| Compound | System | Theory | Remark | Result |
|---|---|---|---|---|
| aluminum nitride | aluminum vacancy next to an yttrium dopant on an aluminum site (V_Al–Y_Al), charge 0, spin 3/2, about Cs symmetry, nucleus: N with 3 Al at 1.87 to 1.90 Å and 1 Y at 2.61 Å, 3.46 Å from the atom with the most spin | r²SCAN on HSE06 geometries | - | ¹⁴N nuclear quadrupole coupling constant 1.08 MHz; spin density integrated over the atom's Voronoi cell 0.245 electrons |
| crystalline BAs (F-43m) containing 3.12 C_B impurities per hundred B sites (1.1×10²¹ cm⁻³) | neutral dopants in a periodic supercell, undoped r2SCAN lattice parameters | r2SCAN | the same calculation in HSE06 missed its lab check | change in optical m* on switching on spin-orbit coupling for the pristine host in the rigid-band approximation (RBA) at the same n-type carrier density 0.0 % |